DFT results

Crystal & Space group & Method & Remark & Formation energy [eV/atom] & expt. \\
\hline
RuNiCo & Imm2 & PET-OMat-S (machine-learned potential) & - & 0.12 & - \\
Li2PbZrSe4 & Pmm2 & PBE & - & -1.06 & - \\
Pb$_{2}$BiTaO$_{6}$ & Amm2 & SevenNet-0+D3(BJ) (machine-learned potential) & - & -1.77 & - \\
GeSb$_{2}$S$_{4}$ & I$\bar{4}$m2 & LDA & - & -0.28 & - \\
hexagonal FeSe & P6$_{3}$/mmc & SevenNet-0 (machine-learned potential) & - & -0.10 & formation enthalpy -75 kJ/mol (NiAs type, 298 K) \\
LiAu$_{2}$SbI$_{6}$ & P4/m & MS2 & doubtful: it includes the strain energy of another functional's geometry & -0.03 & - \\
collapsed tetragonal CaFe$_{2}$As$_{2}$ & - & LAK & doubtful: it includes the strain energy of another functional's geometry & -0.08 & - \\
MgCdZnS3 & P3m1 & PBEsol & - & -0.93 & - \\